First-principles data

When hcp Ru(0001) after random deposition of 7.9 N atoms per nm² and a subsequent anneal (mean of 2 samples, 101 Å² surface cell) is calculated with r²SCAN (remark: not checked against measurements), the fraction of reflected electrons with conserved in-plane wavevector is 0.20 and the electron interband reflection coefficient is 0.60.
When a ligand-exchange intermediate for TaI5(g) + AlH(CH3)2(g) → TaHI4(g) + Al(CH3)2I(g) (singlet, with both the old and the new bonds) is calculated with ωB97M-V//ωB97X-D3(BJ) (remark: not checked against measurements), the enthalpy at 298 K with respect to the infinitely separated reactants is -140.8 kJ mol⁻¹.
When the Ni(CH3CH(CH3)NC(CH3)NC(CH3)CH3) fragment adsorbed on the (110) surface of NiAl terminated by both aluminum and nickel is calculated with rev-vdW-DF2, the net Bader charge of the adsorbate is -1.79 e, the change in work function due to adsorption of one adsorbate per 1.64 nm² is -0.92 eV and the highest-frequency harmonic mode of the adsorbate is 3049 1/cm.
We ran HSE06+rVV10 on r2SCAN+rVV10 geometries on isolated Ti atom on defective free-standing ML 1H-WSe2 (one V_Se, upper Se sublayer) (remark: the same calculation in r2SCAN+rVV10 missed its lab check) and found that its E_ads at the most favorable site, referenced to the isolated atom, positive for binding is 4.85 eV, its ΔETS for atom permeation, referenced to the gas-phase atom is -1.07 eV, its ΔE at the most stable site, relative to an adatom on the defect-free sheet is -3.49 eV and its energy at the through-sheet saddle point with respect to an adatom on the defect-free sheet is 0.29 eV.
When the gas-phase dissociation ZrCl3(NEtMe)⁻ → ZrCl2(NEtMe) + Cl⁻ is calculated with ωB97M-V//ωB97X-D3(BJ) (remark: not checked against measurements), the dissociation energy D_0 is 2.54 eV.
We ran RPBE//rev-vdW-DF2 on SiF(CH3)2 on W(110) (remark: the same calculation in rev-vdW-DF2 missed its lab check) and found that its ΔEf [CH4(g)/SiH4(g)/HF(g)/H2(g) reference] is -0.86 eV.
We ran r²SCAN on Ag-for-Si substitution at the (110) twin boundary of MnP-structure NiSi (2.94 solute atoms per nm²) and found that its minimum Ag-Si distance is 2.50 Å, its minimum Ag-Ni distance is 2.52 Å, its Bader charge on the silver solute is -0.12 e and its solute-induced expansion normal to the boundary (relative to the clean boundary) is 0.07 Å.
We ran LDA on r2SCAN+rVV10 geometries on a Pca2_1 ZrO2 (111) slab in vacuum (5 cation layers) (polar axis c, in-plane lattice relaxed, with areas as cut, with 1 × (OH⁻ added on the positive face and H⁺ added on the negative face) per 46 Å² cell) (remark: not checked against measurements) and found that its γ_surf (mean of both faces, relative to the crystal and free H2O at 0 K) is 0.95 J m⁻², its ΔE vs. bulk m-phase (P21/c) and free H2O at 0 K is 312.1 meV per cation, its E(parent bulk) − E(monoclinic P21/c bulk) is 40.1 meV per cation and its total-energy change per pair of compensating surface charges, relative to the bare film, with H2O consumed (negative if favored) is -2.852 eV.
When the Ti atom at a Σ9 [1-10] asymmetric tilt boundary with (111)/(-1-15) boundary planes in fcc Cu (one solute atom per 1.00 nm²) is calculated with PBEsol (remark: the same calculation in r2SCAN missed its lab check), the segregation energy at the most stable site, relative to a substitutional site in bulk Cu (negative = favorable segregation) is -0.33 eV.
We ran LAK on r2SCAN geometries on a Zn atom (bonded to 4 O at 1.93 to 2.04 Å) in a-In–Ga–Zn–O with cation ratio In:Ga:Zn = 1:1:4 (defect-free, quenched sample 1) (remark: such values missed their lab check; a learned potential made the glass) and found that its ⁶⁷Zn C_Q is 15.5 MHz.
We ran transition-state theory on r2SCAN+rVV10 on a single Cu adatom on Al(110) (remark: this method missed its lab check on barriers; the adatom is metastable, as it's lower once it enters or rearranges the surface) and found that its k_hop per path along the easiest direction (T = 25 °C) is 600 s⁻¹, its k_hop per path along the easiest direction (T = 100 °C) is 56000 s⁻¹, its k_hop per path along the easiest direction (T = 250 °C) is 9.7e+06 s⁻¹ and its k_hop per path along the easiest direction (T = 400 °C) is 1.7e+08 s⁻¹.
We ran r2SCAN+rVV10 on the reaction AsH3(g) → AsH2* + H* (dissociative adsorption) at the two atoms of one dimer (bare Si and bare Si) on clean Si(001)-2×1 having a lone antimony atom in the subsurface position just under the site (2.36 nm² cell) (remark: this method missed its lab check on barriers; its electronic state is in doubt) and found that its transition-state energy relative to the adsorbed state is 0.69 eV.
We ran optB88-vdW//rev-vdW-DF2 on an adlayer of atomic P on Si-terminated Mo3Si(110) (1.35 nm² cell) (remark: not checked against measurements) and found that its E_f per adsorbate at 13.3 nm⁻² (average, referenced to PH3(g) and H2(g)) is -0.54 eV and its E_f per adsorbate at 14.8 nm⁻² (average, referenced to PH3(g) and H2(g)) is -0.43 eV.
When a Ga atom (neighbours O at 1.81, 1.93, 1.97, 1.98 and 2.00 Å; nearest metal Zn at 3.09 Å; 3.71 Å from the defect) at interstitial H (charge +1; as a hydroxyl; nearest metals Zn at 2.4 Å, Zn at 2.5 Å, In at 2.7 Å, Ga at 2.7 Å and Zn at 2.8 Å) in melt-quenched amorphous InGaZnO4 (quench rate 3 K/ps) is calculated with HSE06 on r2SCAN geometries (remark: such values missed their lab check; a learned potential made the glass; includes a lasting rearrangement of the glass), the nuclear quadrupole coupling constant C_Q of ⁷¹Ga is -3.4 MHz and the quadrupole asymmetry parameter η is 0.87.
We ran r2SCAN+rVV10 on Ba-doped polar orthorhombic ZrO2 (Pca2₁) with Ba on 9.38% of cation sites and charge-compensating vacancies on 4.69% of O sites (stress-free, one quasi-random Zr29Ba3O61 cell, single domain, axis 1 the long one and 3 along the polarization as counted from fluorite) (remark: not checked against measurements; the polar phase is strongly distorted) and found that its piezoelectric charge constant d33 is -2.3 pm/V, its piezoelectric charge constant d31 is 3.3 pm/V, its piezoelectric charge constant d32 is -4.4 pm/V, its piezoelectric charge constant d15 is 7.0 pm/V, its piezoelectric charge constant d24 is 7.0 pm/V and its d33,f piezo coefficient of a clamped thin film (c-axis direction) is -2.70 pm/V.
We ran r2SCAN+rVV10 on one Na atom on defect-free freestanding single-layer 1T-PtSe2 (at the transition state for passing through) and found that its structural deformation energy of the sheet is 4.41 eV.
When the gas-phase dissociation SiCl(OEt) → Si(OEt) + Cl is calculated with B2GP-PLYP-D3(BJ)//ωB97X-D3(BJ) (remark: not checked against measurements), the bond cleavage energy at 0 K is 4.59 eV.
When gaseous CO2 (name: carbon dioxide) is calculated with ωB97X-D3(BJ), the harmonic normal-mode frequency no. 1 of 4 counted from the lowest is 689 1/cm, the harmonic normal-mode frequency no. 2 of 4 counted from the lowest is 689 1/cm, the harmonic normal-mode frequency no. 3 of 4 counted from the lowest is 1393 1/cm and the harmonic normal-mode frequency no. 4 of 4 counted from the lowest is 2432 1/cm.
When interstitial Pd in rutile SnO2 is calculated with r²SCAN, the Bader charge on Pd for defect charge state q = +4 is 1.40 e, the Bader charge on Pd for defect charge state q = +3 is 1.14 e, the Bader charge on Pd for defect charge state q = +2 is 0.79 e and the Bader charge on Pd for defect charge state q = +1 is 0.45 e.
We ran ωB97M-V/SMD//B3LYP-D4 on the aqueous oxidation of the Si-Si bond of Si(SiH3)2(OH)-SiH3 (a cluster model of silicon) by H2O2 with F⁻ (3 further explicit waters, etchant at 1 mol/L, its parts already together, multistep oxidation) (remark: this method missed its lab check) and found that its ΔG‡(25 °C, largest rise from reactants or any earlier minimum) is 78.0 kJ mol⁻¹ and its log10 of the per-bond transition state theory rate in s⁻¹ at 25 °C with 1 M preformed etchant complex is -0.9.
We ran B2GP-PLYP-D3(BJ)//ωB97X-D3(BJ) on the gas-phase dissociation HfCl(NMe2) → Hf(NMe2) + Cl (remark: not checked against measurements; the spin-orbit correction may lower a closed shell slightly too much) and found that its bond cleavage energy at 0 K is 5.29 eV.
When dissociation of adsorbed CH3C(CH)OH into CH3C(CH)O* and H* on Si-terminated CoSi2(111) is calculated with harmonic transition-state theory on RPBE//rev-vdW-DF2, the log10(kf/s⁻¹) at 200 °C is 9.4, the log10(kf/s⁻¹) at 300 °C is 10.1, the log10(kf/s⁻¹) at 400 °C is 10.5 and the log10 of the reverse reaction rate per site in s⁻¹ at unit coverages and 300 °C is 3.2.
We ran PBE0-D3(BJ) on gaseous [Mg(OMe)2]2 and found that its dipole moment of the molecule, μ is 0.13 D, its E_HOMO is -6.70 eV, its calculated H-L gap is 5.74 eV, its E_ZPE is 439.2 kJ mol⁻¹, its standard molar entropy S°_m(298 K) is 591 J/(mol K) and its harmonic wavenumber of the strongest infrared band is 1276 1/cm.
We ran r²SCAN on a Mg–B defect pair (Mg_{Si}–B_{Si}) in alpha-quartz SiO2 (space group No. 154) (charge -1, C1 symmetry, local vibrational mode: the 2nd highest of 4) (remark: its lab check passed, but had no case like this) and found that its Δω_harm (¹¹B→¹⁰B at defect B) is 37.5 1/cm.